Calculations on ZnTe (No. 216) (under biaxial strain of +1.5% in the (001) plane) with GGA-PBEsol (remark: doubtful) yield an average high-frequency dielectric constant of 9.139 and a polarization-averaged long-wavelength refractive index of 3.023. Experiment gives unstrained ZnTe (zincblende, F-43m) an electronic permittivity of 7.3 and a refractive index of 2.8 (at 1030 nm). Calculations on CuAu-type In0.5Ga0.5As with HSE yield a theoretical energy gap of 0.7 eV. Experiment gives In0.5Ga0.5As (alloy, F-43m) a band gap of 0.81 eV. With PBE0@PBE, we obtain for CdHgZnS3 (P3m1) (+2% biaxial strain in the (0001) plane) a theoretical minimum direct band gap of 2.054 eV. With GGA-PBEsol, we obtain for ordered Mg0.5Cd0.5Te (No. 115) an energy relative to the R3m phase of 1.07 meV atom⁻¹. With GGA-PBEsol, we obtain for an isolated sheet of MoReS2Se2 (uniaxial strain of +4.5% in the sheet plane, transverse to the shortest primitive vector, no Poisson relaxation) a density of states N(E) averaged over approximately EF ± 0.2 eV of 0.519 states/eV per atom, an E_strained − E_unstrained of 15.20 meV atom⁻¹ and a uniaxial membrane stress (negative in compression) of 3.618 N/m. With PBEsol+D3(BJ), we obtain for SrAl2Se4 (No. 66) a me* of 0.21 mₑ. With MACE-MPA-0 (machine-learned potential), we obtain for cubic antiperovskite Ca3PbO (ε_[110] = +1%, uniaxial) a frequency of the lowest Γ-point optical mode (negative values denote imaginary frequencies) of 80.23 cm^-1. With vdW-DF, we obtain for O'3-NaNiO2 (C2/m) (remark: not the ground state) a net magnetization of 0.0 μB/atom. Calculations on ordered Mg0.5Zn0.5O (No. 123) ((001) plane strained biaxially by +3%, remaining dimensions unchanged) with rigid-ion Morse (force field) yield an E_strained − E_unstrained of 19.11 meV atom⁻¹ and a half-trace of the in-plane stress tensor (compression negative) of 9.949 GPa. Calculations on ordered Hf0.25Zr0.75Se2 (No. 12) (ε_[100] = -1.2%, uniaxial) with r²SCAN yield a V/N of 26 Å³ per atom. Calculations on Hf2ZrTaN4 (No. 65) with PET-OMat-S (machine-learned potential) yield a frequency of the lowest Γ-point optical mode (negative values denote imaginary frequencies) of 86.84 cm^-1. Calculations on Ga4Te2SeS (No. 156) (under biaxial strain of -2.4% in the (0001) plane) with PBE+D3(BJ) yield a theoretical energy gap of 0.2 eV. Calculations on MgFeTe2 (No. 115) with revPBE (remark: not the ground state) yield a longitudinal sound speed in the polycrystalline material of 3.635 km/s, a transverse sound velocity vt of the polycrystalline aggregate of 1.778 km/s and an elastic-constant Debye temperature TD of 185.4 K. With rev-vdW-DF2, we obtain for GeTe (P63mc) an E − E_rocksalt of 170.0 meV atom⁻¹. With WC, we obtain for PbVO3 (No. 221) (same cell size and shape as PbSbO3) a net magnetization of 0.2 μB/atom. With GGA-PBE, we obtain for HfZr2TaSi4 (No. 47) a density of states N(E) averaged over approximately EF ± 0.2 eV of 0.493 states/eV per atom.